With r2SCAN, we obtain for the KAuTe (11-23) surface (space group P6<sub>3</sub>/mmc) (remark: perhaps lowered by a distortion) a surface formation energy of 0.25 J/m2.